DFT results

r2SCAN and r2SCAN+rVV10 gives ordered BaTe0.25S0.75 (space group Cmmm, #65) a static ε_r of 14.
PBEsol+U predicts that V2CaO5 (space group Pmmn, #59) has a static ε_r of 10.
r²SCAN predicts that Zn3SeS2 (space group Cc, #9) has a static ε_r of 9.
r²SCAN gives AuRbF4 (space group I4/mcm, #140) a static ε_r of 4.
r2SCAN and r2SCAN+rVV10 predicts that C2H4Ba2F2O6S2 (space group P21/c, #14) has a static ε_r of 7.
r²SCAN gives YBO2Se (space group Cmc21, #36) a static ε_r of 9.
When BiB3O6 (C2) is measured, the static permittivity is 12 (α, single crystal, 298 K, eps11 component, constant stress, impedance method). r²SCAN predicts that alpha-BiB3O6 (space group C2, #5) has a static ε_r of 9.
r2SCAN and r2SCAN+rVV10 predicts that MgBa2Sb2 (space group Ibam, #72) has a static ε_r of 18.